Q: What does MACE-MPA-0 (machine-learned potential) give for Ca<sub>2</sub>CN<sub>2</sub>O (R-3m, #166) (remark: without LO-TO splitting)?
A: The highest optical phonon frequency at Γ is 2101 1/cm.

Q: What does r2SCAN+D3(BJ)+SOC give for InGa<sub>5</sub>As<sub>6</sub> (P3m1, #156)?
A: The formation energy is -0.4 eV atom⁻¹.

Q: What does PBEsol give for Tl2BaSn2Te4 (C2/m) (-1.5% uniaxial strain along [010])?
A: The lowest zone-center optical phonon frequency (negative if imaginary) is 23.35 1/cm.

Task: estimate the AM05 result for chalcopyrite magnesium silicon diphosphide (under +1.5% shear between [100] and [001]).
Answer: strain energy 0.733 meV per atom and shearing stress (τ) 0.753 GPa